- InAlNSb in P3m1: PBEsol volume per atom 21.4 Å^3/atom
- RuWO5 in Amm2: PET-OMat-S (machine-learned potential) lowest zone-center optical phonon frequency (negative if imaginary) 98.69 cm⁻¹